First-principles data

[DD-PBE0 on HSE06 geometries] aluminum nitride (AlN), Os_Al center, charge 0, spin 1/2, about Cs symmetry, nucleus: Al with 4 N at 1.88 to 1.91 Å, 3.25 Å from the atom with the most spin (remark: the isotropic part lacks core polarization): ²⁷Al isotropic hyperfine coupling constant = 11.3 MHz, axial part b of the aluminum-27 hyperfine interaction (A∥ = A_iso + 2b) = 0.72 MHz